[r2SCAN] Ba3EuO10Ti4 (space group I4/mmm, No. 139): elastic stiffness constant C13 = 72.88 GPa, elastic stiffness constant C33 = 165.1 GPa, elastic stiffness constant C44 = 73.17 GPa, largest local spin magnetic moment μ_spin = 6.795 μ_B, VRH Poisson's ratio = 0.248, polycrystalline longitudinal sound velocity = 6.325 km s⁻¹
[rev-vdW-DF2] Se8VW3 (space group P-6m2, No. 187), (10-10) in-plane biaxial strain of +1.6%: net spin moment = 0.07 μB/atom